Calculated properties

We ran HSE on Al2CO in I-42d and found that its calculated minimum direct band gap is 3.276 eV.
We ran GGA-PBEsol on BaSe2 in C2/c and found that its calculated minimum direct band gap is 0.541 eV.
We ran TASK on Be2Zn3CdSe2Te4 in C2 (+2% [100] uniaxial strain) and found that its calculated minimum direct band gap is 2.534 eV.
We ran LDA+U on Au3VS3Se in R3m and found that its calculated minimum direct band gap is 1.009 eV.